tetragonal ruthenium oxide (RuO2) [P4_2/mnm], (110) slab, 15.8 Å film; PBEsol; surface energy γ 1.33 J/m2
rhombohedral Ti2W3 [R-3m], (0001) slab, 9.1 Å film; r²SCAN; density of states within about 0.2 eV of the Fermi energy 1.256 states/eV per atom